Calculations on a surface Cu atom (bonded to 9 Cu, and to O of the adsorbate; level with the adsorbate-free surface's top heavy atom; one of 5 alike) beside reacted H2O2 (split into 2 × OH (on Cu)) on adsorbate-free Cu(111) (coverage 1.14 per nm²) with RPBE ΔSCF on r²SCAN+rVV10 geometries (remark: other products may be lower) yield a Cu 2p3/2 core-electron binding energy (CEBE) from E$_F$ on a scale anchored to one measured line of 932.41 eV and a Cu 2p3/2 CLS relative to the substrate component of -0.40 eV.